Computed values

| compound | system | functional | remark | threshold recoil energy [eV] | recoil threshold in units of the frozen-atom removal energy |
|---|---|---|---|---|---|
| H-Si(111) with one Si-H bond on each topmost Si atom | recoil ejection of Si from the surface, kick along the outward normal to the Si atom, which has 4 Si-Si bonds to the surface and lies 2.26 Å below the highest atom, 1.15 nm² cell at 0 K | r²SCAN molecular dynamics | this method missed its lab check on differences between elements' cohesive energies | 12.9 | 1.40 |
| bare α-Al2O3(0001) | recoil ejection of Al from the surface, Al bonded to 6 O atoms of the slab and 1.01 Å lower than the highest atom, initial velocity along the outward normal, 1.37 nm² supercell, T = 0 K | r²SCAN molecular dynamics | not checked against measurements; it probably has to squeeze past another atom | 24.5 | 1.46 |